## C6H3F3 (space group C2/c), under 3 GPa pressure
DFT (LDA) results
m_e*: 2.80 m0

## InBiSb2S3Te3 (space group Pm)
DFT (r2SCAN) results
median photon energy of the optical transitions: 2.413 eV